Q: What does r²SCAN+U give for Cr1 O4 Ta1 in P2/c?
A: The effective hole mass m$_h$ parallel to [101] is 3.8 m₀, the hole effective mass along the b axis is 4.7 m₀ and the hole eff. mass (4° from [10$\bar{1}$]) is 9.7 m₀.

Q: What does r2SCAN give for KNaMg2Si4O10F2 in C2/m?
A: The effective hole mass along a direction 2° from the a axis is 4.0 m₀.

Q: What does r²SCAN+rVV10 give for Nb2 Te9 in P$\bar{1}$?
A: The hole eff. mass (11° from [011]) is 1.6 m₀, the hole eff. mass (23° from [10$\bar{1}$]) is 3.8 m₀ and the hole eff. mass (8° from [1$\bar{1}$1]) is 4.4 m₀.

Q: What does r2SCAN give for Al1 Pt2 Sb1 Zr2 in I$\bar{4}$2d?
A: The hole effective mass m$_h$* in the (001) plane is 1.6 m₀ and the hole effective mass along [001] is 4.3 m₀.

Task: estimate the r2SCAN result for Gd3 Nb1 O7 in C222$_1$.
Answer: a-axis hole effective mass 1.3 m₀, hole effective mass along the b axis 3.0 m₀ and hole effective mass along [001] 4.3 m₀

Q: What does r²SCAN+rVV10 give for C6 N6 O3 in P6$_3$/m?
A: The hole effective mass along [001] is 16 m₀.

Q: What does r²SCAN+rVV10 give for C10H12N2NiO6S2 in P-1?
A: The hole effective mass at 18° from the normal to the ab plane is 1.9 m₀, the hole effective mass at 18° from the b axis is 4.5 m₀ and the effective mass of holes at 8° to the bc-plane normal is 15 m₀.

Task: estimate the r²SCAN+U+rVV10 result for MnIn2Cl4 in Pbam.
Answer: hole effective mass along [001] 0.32 m₀, a-axis hole effective mass 0.42 m₀ and hole effective mass along the b axis 0.76 m₀

Q: What does r2SCAN give for Ag1 Cu1 F5 Na1 in C2/c?
A: The hole effective mass along the b axis is 2.4 m₀, the hole effective mass at 15° from the normal to the ab plane is 5.2 m₀ and the effective hole mass along a direction 15° from the a axis is 15 m₀.

Task: estimate the r²SCAN+U result for NaCo(SO4)F·2H2O in No. 11.
Answer: hole effective mass along the b axis 11 m₀

Q: What does r²SCAN+U give for Mn1 O3 Y1 in P6$_3$cm?
A: The hole effective mass m$_h$* in the (001) plane is 4.8 m₀ and the hole effective mass along [001] is 19 m₀.

Q: What does r²SCAN+U+rVV10 give for F6 H8 Mo1 N2 in P$\bar{3}$m1?
A: The hole effective mass m$_h$* in the (001) plane is 13 m₀ and the hole effective mass along [001] is 12 m₀.

Q: What does r2SCAN give for Cu3 F5 O1 in P$\bar{1}$?
A: The effective mass of holes at 3° to the c-axis is 2.7 m₀ and the effective mass of holes at 10° to the bc-plane normal is 14 m₀.

Task: estimate the r²SCAN+rVV10 result for Au1 La1 Sn1 Te3 in P2$_1$/m.
Answer: hole effective mass along the b axis 0.22 m₀, effective hole mass along a direction 9° from the a axis 0.43 m₀ and hole effective mass at 9° from the normal to the ab plane 1.1 m₀

Task: estimate the r²SCAN+rVV10 result for Ag1 Cl5 Cs1 Pm1 in C2/c.
Answer: effective mass of holes at 4° to the bc-plane normal 1.8 m₀, hole effective mass along the b axis 2.8 m₀ and effective mass of holes at 4° to the c-axis 4.1 m₀

Task: estimate the r²SCAN+rVV10 result for Ba4As2O in I4mm.
Answer: hole effective mass m$_h$* in the (001) plane 0.31 m₀ and hole effective mass along [001] 1.7 m₀